Computed values

NbOI2 (C2); r2SCAN+rVV10; hole density-of-states effective mass: 5.0 m_0; valence-band effective DOS at room temperature: 2.8e+20 per cm³; energy spacing of the two uppermost valence bands: 0.09 eV
monoclinic SnAgAsSe3 (P21/m); r2SCAN+rVV10; hole density-of-states effective mass: 1.4 m_0; valence-band effective DOS at room temperature: 4.1e+19 per cm³; energy spacing of the two uppermost valence bands: 0.23 eV
triclinic GaZnCl4 (P-1); r2SCAN+rVV10; hole density-of-states effective mass: 12 m_0; valence-band effective DOS at room temperature: 1.1e+21 per cm³; energy spacing of the two uppermost valence bands: 1.31 eV
monoclinic P2TeS8 (C2/m); r2SCAN+rVV10; hole density-of-states effective mass: 4.5 m_0; valence-band effective DOS at room temperature: 2.4e+20 per cm³; energy spacing of the two uppermost valence bands: 0.23 eV
monoclinic MnOCl (manganese(III) oxychloride) (P21/m); r2SCAN+U+rVV10; hole density-of-states effective mass: 6.8 m_0; valence-band effective DOS at room temperature: 4.4e+20 per cm³; valence-band separation E_v1 − E_v2 within the VBM spin channel: 0.41 eV
monoclinic ZnBiO2I (P21/m); r2SCAN+rVV10; hole density-of-states effective mass: 2.7 m_0; valence-band effective DOS at room temperature: 1.1e+20 per cm³; energy spacing of the two uppermost valence bands: 0.05 eV
monoclinic CdAsSe2Cl (C2/m); r2SCAN+rVV10; hole density-of-states effective mass: 1.5 m_0; valence-band effective DOS at room temperature: 4.4e+19 per cm³; energy spacing of the two uppermost valence bands: 0.12 eV
monoclinic UPb2S4I (C2/m); r2SCAN+rVV10; hole density-of-states effective mass: 1.1 m_0; valence-band effective DOS at room temperature: 2.8e+19 per cm³; valence-band separation E_v1 − E_v2 within the VBM spin channel: 0.15 eV
triclinic C18H26N2O20Yb2 (P-1); r2SCAN+rVV10; hole density-of-states effective mass: 10 m_0; valence-band effective DOS at room temperature: 8.3e+20 per cm³; valence-band separation E_v1 − E_v2 within the VBM spin channel: 0.00 eV; absolute VBM↑–VBM↓ separation: 0.18 eV
triclinic GdPSe3S (P-1); r2SCAN+rVV10; hole density-of-states effective mass: 4.2 m_0; valence-band effective DOS at room temperature: 2.2e+20 per cm³; valence-band separation E_v1 − E_v2 within the VBM spin channel: 0.13 eV
monoclinic C7H7ClCuN (P21/c); r2SCAN+rVV10; hole density-of-states effective mass: 5.8 m_0; valence-band effective DOS at room temperature: 3.5e+20 per cm³; energy spacing of the two uppermost valence bands: 0.00 eV
CoSb2O3Br2 (P-1); r2SCAN+U+rVV10; hole density-of-states effective mass: 3.2 m_0; valence-band effective DOS at room temperature: 1.5e+20 per cm³; valence-band separation E_v1 − E_v2 within the VBM spin channel: 0.00 eV